When H<sub>O</sub> (next to 2 Mo and 2 Ni) in hexagonal Ni<sub>2</sub>Mo<sub>3</sub>O<sub>8</sub> in P6<sub>3</sub>mc (on 1 of 16 sublattice sites) is calculated with DFT (LDA) (remark: doubtful: the moment doesn't fit the electron count, so bands are partly filled on this k-mesh), the net spin magnetic moment per cell is 6.671 μ_B and the max. atomic spin moment m<sub>s</sub> is 1.388 μ_B.